First-principles data

| Formula | Space group | System | Functional | Remark | Result | experiment |
|---|---|---|---|---|---|---|
| Te2O5 | P21 | (001) surface, ending in O over Te | DFT (r2SCAN) | - | change in distance of the outermost O atoms from the slab midplane on relaxation 0.00 Å | - |
| ZnTaO$_{3}$ | P-1 | (010)-oriented surface, Ta termination above a half-occupied layer of O and Zn, from the bulk band edges | hybrid DFT (HSE06) | - | IP 7.04 eV | - |
| SrLaAgTe$_{3}$ | Cmcm | (011)-oriented surface, Ag termination above Te, from the bulk band edges | hybrid DFT (HSE06) | - | IP 5.72 eV | - |
| Zn$_{2}$GeSiN$_{4}$ | P2$_{1}$ | P substitutional on Si (P$_{\mathrm{Si}}$), in equilibrium with the phases into which the crystal would decompose | r2SCAN with HSE06 band edges | - | formation energy with the Fermi level at midgap -0.09 eV | - |
| YRh$_{3}$Si$_{2}$ | Imma | (101)-oriented surface, a half-occupied layer of Rh termination above 2 Si | DFT (r2SCAN) | - | E$_{vac}$ − E$_{F}$ 4.52 eV | - |
| Ba$_{10}$Bi$_{7}$Sb$_{3}$O$_{30}$ | P-1 | O-site vacancy (V$_{\mathrm{O}}$), site 2i at 0.37 0.57 0.12, in the growth that favours it most | r2SCAN with HSE06 band edges | further charges may be stable | formation energy with the Fermi level at midgap 0.82 eV | - |
| SrB$_{4}$O$_{7}$ | Pmn2$_{1}$ | neutral O-site vacancy (V$_{\mathrm{O}}$), site 4b at 0.14 0.73 0.13, O-rich | DFT (r2SCAN) | - | defect formation energy 6.31 eV | - |
| BiMnS$_{2}$Cl | Pnma | (101)-oriented surface, Cl termination above S | DFT (r2SCAN) | - | energy of the lowest unoccupied surface state below the CBM 0.30 eV; direction-averaged surface stress (tensile positive) 0.4 N/m | - |
| Pd$_{3}$P$_{2}$S$_{8}$ | P-3m1 | Cl substitutional on S (Cl$_{\mathrm{S}}$), site 2d at 1/3 2/3 0.6 | DD-RSH-CAM | - | (+1/0) level relative to the valence band maximum 2.19 eV; (+1/0) level's depth below the conduction band minimum 1.07 eV; (0/-1) level relative to the valence band maximum 2.59 eV; (0/-1) level's depth below the conduction band minimum 0.66 eV | - |
| CaGa$_{2}$As$_{2}$ | P6$_{3}$/mmc | (0001)-oriented surface, Ga termination above As | DFT (r2SCAN) | - | energy of the lowest unoccupied surface state below the CBM 0.46 eV; direction-averaged surface stress (tensile positive) -0.8 N/m | - |
| CoSi$_{2}$ | Cmce | paired Co-on-Si and Si-on-Co antisites, charge: 0 | DFT (r2SCAN) | - | ΔE for site exchange of a nearby atom pair 2.78 eV | - |
| SrCuSF | P4/nmm | vanadium substitutional on Cu | r2SCAN with HSE06 band edges | further charges may be stable | zero-phonon line energy E$_{ZPL}$ for capture of a hole by the defect with charge 0 1.80 eV; Franck–Condon shift for hole capture at charge 0 0.46 eV; mean phonon energy of the q → q + 1 hole-capture transition with q = 0 25 meV; HR factor S, lower limit (h⁺ capture, charge state 0) 18.3; ΔE$_{b}$ (classical, nonradiative hole capture, q = 0) 0.99 eV; PL band maximum ħω_max for radiative capture of a VBM hole in charge state 0 1.35 eV | - |
| monoclinic ZrO$_{2}$ | - | pair made of a Ge substitutional on Zr and a Mg substitutional on Zr (Ge$_{\mathrm{Zr}}$–Mg$_{\mathrm{Zr}}$) | hybrid DFT (HSE06) | - | net spin moment at charge -2 0 Bohr magnetons; net spin moment at charge -4 0 Bohr magnetons | - |
| C40 TiSi$_{2}$ | - | (10-11)-oriented surface, 2 Si termination above Si | DFT (r2SCAN) | - | E$_{vac}$ − E$_{F}$ 4.94 eV | TiSi2 (Fddd): work function 4 eV (approximate mid-value of reported values) |
| Y$_{2}$Te$_{3}$ | R-3m | interstitial Li atom (Li$_{\mathrm{i}}$), in the growth that favours it most | r2SCAN+rVV10 with HSE06 band edges | - | E$_{f}$(q = +1, E$_{F}$ = E$_{VBM}$) -0.76 eV; E$_{f}$(q = 0, E$_{F}$ = E$_{VBM}$) 0.72 eV | - |
| RbBS$_{3}$ | P2$_{1}$/c | As substitutional on S (As$_{\mathrm{S}}$), site 4e at 0.43 0.68 0.67, in the growth that favours it most | r2SCAN with HSE06 band edges | - | formation energy with the Fermi level at midgap 1.05 eV | - |
| Pb$_{5}$ZrTi$_{4}$O$_{15}$ | Cmm2 | (010)-oriented surface, a half-occupied layer of O termination above PbTiO, 2 O, PbTiO, 2 O and PbZrO, from the bulk band edges | hybrid DFT (HSE06) | - | IP 6.50 eV | - |
| A15 V$_{3}$Ir | - | neutral Ir-site vacancy (v$_{\mathrm{Ir}}$), Ir-rich | DFT (r2SCAN) | - | defect formation energy 5.80 eV | - |
| BaAl(BO3)F2 | P-62c | neutral O vacancy, O-rich | DFT (r2SCAN) | - | defect formation energy 6.48 eV | - |
| Nb$_{2.25}$Ta$_{0.75}$B$_{2}$ | P4/mbm | substitutionally disordered alloy | DFT (r2SCAN) | - | cell volume per atom 12.7 Å^3/atom | - |
| Y$_{2}$PdGa | P2$_{1}$/m | (001)-oriented surface, Y termination above Pd | DFT (r2SCAN) | - | E$_{vac}$ − E$_{F}$ 2.73 eV | - |
| Ca$_{2}$GeB$_{2}$O$_{7}$ | P-42$_{1}$m | (100)-oriented surface, O termination above Ca | DFT (r2SCAN) | - | direction-averaged surface stress (tensile positive) -0.8 N/m | - |
| Ag2Al2TeS3 | C2 | (110) surface, ending in Ag over S, from the bulk band edges | DFT (r2SCAN) | - | electron affinity (EA) 3.66 eV | - |
| Sr(SCN)$_{2}$ | C2/c | N-site vacancy (V$_{\mathrm{N}}$) | hybrid DFT (HSE06) | - | (+1/0) level relative to the valence band maximum 2.21 eV; (+1/0) level's depth below the conduction band minimum 2.80 eV; (0/-2) level relative to the valence band maximum 3.54 eV; (0/-2) level's depth below the conduction band minimum 1.47 eV; (-2/-3) level relative to the valence band maximum 4.79 eV; (-2/-3) level's depth below the conduction band minimum 0.22 eV | - |
| zinc-blende InP | F-43m | Mg on In's site next to Sn on In's site | DFT (r2SCAN) | - | pairing energy (positive = bound) for Mg$_{\mathrm{In}}^{-1}$ + Sn$_{\mathrm{In}}^{+1}$ -> (Mg$_{\mathrm{In}}$–Sn$_{\mathrm{In}}$)$^{0}$ 0.29 eV | - |
| AgIBr$_{4}$ | C2/c | - | hybrid DFT (HSE06) | - | calculated E$_{g}$ (monolayer) 2.53 eV | - |
| ordered AlSb$_{0.5}$As$_{0.5}$ | P-4m2 | Sb-site vacancy (V$_{\mathrm{Sb}}$) | r2SCAN+rVV10 with HSE06 band edges | further charges may be stable | zero-phonon line (ZPL) for electron capture at q = +1 0.83 eV; relaxation energy E$_{rel}$ (electron capture, initial charge +1) 0.43 eV; mean phonon energy E$_{ph}$ for capture of an electron by the +1 charge state 18 meV; lower bound on the Huang–Rhys factor S for electron capture in charge state +1 24.1; classical CC-diagram barrier to nonradiative electron trapping by a defect of charge +1 0.10 eV; peak photon energy emitted if electron capture by the +1 charge state is radiative 0.41 eV | - |
| Sc3MgO | Pm-3m | neutral Mg vacancy, Mg-rich | DFT (r2SCAN) | - | unrelaxed defect formation energy 2.98 eV; change in total magnetic moment 0.1 Bohr magnetons | - |
| MgZn$_{2}$Se$_{3}$ | Cc | Se-site vacancy (V$_{\mathrm{Se}}$), site 4a at 0.39 0.08 0.13 | r2SCAN with HSE06 band edges | further charges may be stable | zero-phonon line (ZPL) for electron capture at q = +1 1.57 eV; relaxation energy E$_{rel}$ (electron capture, initial charge +1) 1.34 eV; mean phonon energy E$_{ph}$ for capture of an electron by the +1 charge state 11 meV; lower bound on the Huang–Rhys factor S for electron capture in charge state +1 120.9; classical CC-diagram barrier to nonradiative electron trapping by a defect of charge +1 0.01 eV | - |
| C$_{10}$H$_{6}$N$_{2}$O$_{4}$ | P-1 | H-site vacancy (V$_{\mathrm{H}}$), site 2i at 0.07 0.11 0.45, in equilibrium with the phases into which the crystal would decompose | r2SCAN+rVV10 with HSE06 band edges | - | E$_{f}$(q = +1, E$_{F}$ = E$_{VBM}$) -0.42 eV; E$_{f}$(q = 0, E$_{F}$ = E$_{VBM}$) 0.33 eV; E$_{f}$(q = -1, E$_{F}$ = E$_{VBM}$) 2.75 eV | - |
| defect-spinel Al$_{2}$S$_{3}$ | - | (110)-oriented surface, a half-occupied layer of Al termination above Al$_{3}$S$_{6}$, from the bulk band edges | hybrid DFT (HSE06) | - | electron affinity (EA) 4.03 eV | - |
| ErCu4Au | F-43m | (110) surface, ending in 2 Cu over ErCu2Au and, on the other side, ending in ErCu2Au over 2 Cu | DFT (r2SCAN) | - | surface energy averaged over both terminations 1.68 J m-2; average isotropic surface stress (positive = tensile) 1.3 N/m | - |